First-principles data

MgAl2Se4 [R-3m], sheet, 1 layer by HSE06+BSE → binding energy Eb of the lowest-energy direct exciton 0.499 eV, E_opt (first bright exciton) 1.817 eV
MoWS2Se2 [Pmc2_1, no. 26], 2D sheet, number of layers: 1 by HSE06+BSE → binding energy Eb of the lowest-energy direct exciton 0.502 eV, E_opt (first bright exciton) 1.576 eV
GaSc2F9 [P-3m1, no. 164] by G0W0+BSE → binding energy Eb of the lowest-energy direct exciton 2.688 eV, E_opt (first bright exciton) 9.152 eV, index of refraction n at a wavelength of 589 nm accounting for electron-hole attraction 1.421
MoSTe [Pmmn, no. 59], 2D sheet, number of layers: 1 by HSE06+BSE → binding energy Eb of the lowest-energy direct exciton 0.471 eV, E_opt (first bright exciton) 1.325 eV
Si2GeO6 [Ima2] by HSE06+BSE → binding energy Eb of the lowest-energy direct exciton 1.313 eV, index of refraction n at a wavelength of 589 nm accounting for electron-hole attraction 1.641
AlB2N3 [P6_3/mcm, no. 193], 2D sheet, number of layers: 1 by HSE06+BSE → binding energy Eb of the lowest-energy direct exciton 1.865 eV, E_opt (first bright exciton) 3.056 eV
GaAlS2F2 [Pm, no. 6] by HSE06+BSE → binding energy Eb of the lowest-energy direct exciton 0.635 eV, E_opt (first bright exciton) 4.547 eV, index of refraction n at a wavelength of 589 nm accounting for electron-hole attraction 2.103
zirconium(IV) selenide [P6_3mc, no. 186], 2D sheet, number of layers: 1 by HSE06+BSE → binding energy Eb of the lowest-energy direct exciton 0.463 eV, E_opt (first bright exciton) 1.362 eV
(110) rock-salt strontium monosulfide surface [Fm-3m, no. 225], 6.3 Å slab by HSE06+BSE → binding energy Eb of the lowest-energy direct exciton 0.952 eV, E_opt (first bright exciton) 1.266 eV
CdLaKF6 [P-6, no. 174] by HSE06+BSE (remark: doubtful) → binding energy Eb of the lowest-energy direct exciton 1.520 eV, E_opt (first bright exciton) 5.894 eV, index of refraction n at a wavelength of 589 nm accounting for electron-hole attraction 1.580
Li2PtBr6 [P-31m], sheet, 1 layer by HSE06+BSE → binding energy Eb of the lowest-energy direct exciton 2.374 eV, E_opt (first bright exciton) 1.952 eV
SiGeC4N8 [P-43m, no. 215] by G0W0+BSE → binding energy Eb of the lowest-energy direct exciton 2.191 eV, index of refraction n at a wavelength of 589 nm accounting for electron-hole attraction 1.695
Ga2TiO5 [Cmcm] by HSE06+BSE → binding energy Eb of the lowest-energy direct exciton 0.567 eV, index of refraction n at a wavelength of 589 nm accounting for electron-hole attraction 2.160
CdMgI4 [P2/m, no. 10], 2D sheet, number of layers: 1 by HSE06+BSE → binding energy Eb of the lowest-energy direct exciton 1.062 eV, E_opt (first bright exciton) 2.737 eV
(100) BiMgBaH surface [P4/nmm, no. 129], 4.7 Å slab by HSE06+BSE → binding energy Eb of the lowest-energy direct exciton 0.691 eV, E_opt (first bright exciton) 0.921 eV
CdSbO3 [R3, no. 146] by G0W0+BSE → binding energy Eb of the lowest-energy direct exciton 0.453 eV, E_opt (first bright exciton) 2.494 eV
tetragonal strontium titanium trioxide by G0W0+BSE → binding energy Eb of the lowest-energy direct exciton 0.400 eV, index of refraction n at a wavelength of 589 nm accounting for electron-hole attraction 2.404; vs measured: SrTiO3 (phase not stated): refractive index 2.38 (4.2 to 300 K)
SnC2N4 [Pn-3m, no. 224] by HSE06+BSE → binding energy Eb of the lowest-energy direct exciton 1.774 eV, E_opt (first bright exciton) 4.011 eV, strong-absorption edge at α = 10 × 10⁴ cm⁻¹ 3.847 eV, reflectance (589 nm) 7.191 %, index of refraction at 589 nm 1.733
NbSe2Cl2 [P-1], sheet, 1 layer by HSE06+BSE → binding energy Eb of the lowest-energy direct exciton 1.186 eV, E_opt (first bright exciton) 1.520 eV
NaK3H4S4 [P1, no. 1] by G0W0+BSE → binding energy Eb of the lowest-energy direct exciton 1.328 eV, E_opt (first bright exciton) 4.719 eV, strong-absorption edge at α = 10 × 10⁴ cm⁻¹ 4.559 eV, reflectance (589 nm) 5.676 %, index of refraction at 589 nm 1.625
GdNbO4 [P2/c] by HSE06+BSE (remark: doubtful) → binding energy Eb of the lowest-energy direct exciton 0.988 eV, index of refraction n at a wavelength of 589 nm accounting for electron-hole attraction 2.209
Ba2SnSiS6 [C2] by HSE06+BSE → binding energy Eb of the lowest-energy direct exciton 0.540 eV, reflectance (589 nm) 17.18 %, index of refraction at 589 nm 2.416
MoSc2O6 [I-42m, no. 121] by HSE06+BSE → binding energy Eb of the lowest-energy direct exciton 0.983 eV, E_opt (first bright exciton) 4.340 eV, index of refraction n at a wavelength of 589 nm accounting for electron-hole attraction 2.251
TeSe2 [R-3m, no. 166], 2D sheet, 2L by HSE06+BSE → binding energy Eb of the lowest-energy direct exciton 0.212 eV, E_opt (first bright exciton) 1.098 eV